First-principles data

compound; space group; system; theory; remark; result
SiO2; P3_121, trigonal; α-quartz polymorph, unconfined uniaxial compression parallel to [2-1-10]; GGA-PBEsol; -; "true compressive stress (at 0.8% compressive strain) 0.57 GPa; true compressive stress (at 2% compressive strain) 1.36 GPa; true compressive stress (at 4% compressive strain) 2.83 GPa; true compressive stress (at 6% compressive strain) 4.34 GPa; true compressive stress (at 8% compressive strain) 5.92 GPa; true compressive stress (at 10% compressive strain) 7.51 GPa"
Al; Fm-3m; in compression along [110], other stresses relaxed; r²SCAN; -; "true compressive stress (at 0.8% compressive strain) 0.98 GPa; true compressive stress (at 2% compressive strain) 2.62 GPa; true compressive stress (at 4% compressive strain) 5.83 GPa; true compressive stress (at 6% compressive strain) 10.0 GPa; true compressive stress (at 8% compressive strain) 15.4 GPa; true compressive stress (at 10% compressive strain) 21.9 GPa"
NiSi; Pnma, orthorhombic; MnP-type, b < a < c, uniaxial compression along [100], all other stress components relaxed; RPBE; not well converged with the k-mesh, so an early peak may not be real; "true compressive stress (at 12% compressive strain) 26.5 GPa; true compressive stress (at 14% compressive strain) 32.2 GPa; true compressive stress (at 15% compressive strain) 35.4 GPa; true compressive stress (at 16% compressive strain) 38.4 GPa; true compressive stress (at 16.5% compressive strain) 38.6 GPa; true compressive stress (at 16.8% compressive strain) 38.5 GPa"
LiTaO3; R3c, rhombohedral; LiNbO3-type phase, compressed in the [2-1-10] direction under uniaxial stress conditions; GGA-PBEsol; -; "true compressive stress (at 0.8% compressive strain) 1.60 GPa; true compressive stress (at 2% compressive strain) 4.03 GPa; true compressive stress (at 4% compressive strain) 8.09 GPa; true compressive stress (at 6% compressive strain) 11.9 GPa; true compressive stress (at 8% compressive strain) 15.6 GPa; true compressive stress (at 10% compressive strain) 19.0 GPa"